crystal; space group; method; result
ZnBeO₂; I4̄2d; Boltzmann equation in r2SCAN; "off-diagonal share of the lattice thermal conductivity at 300 K from r2SCAN Boltzmann transport 1.14 %; max-to-min anisotropy ratio of the phonon thermal conductivity at 300 K from r²SCAN BTE calculations 1.20; smallest eigenvalue of the κL tensor at 300 K (r2SCAN-BTE) 23.46 W/m·K; average phonon linewidth-to-frequency ratio at 300 K from the Boltzmann transport equation with r2SCAN 0.89 %; direction-averaged lattice contribution to the thermal conductivity at 300 K from Boltzmann transport theory at the r2SCAN level 26.62 W/m·K"
Cs3NaS2; P21/m; r2SCAN+rVV10; net magnetic moment μ 0.0 μB per atom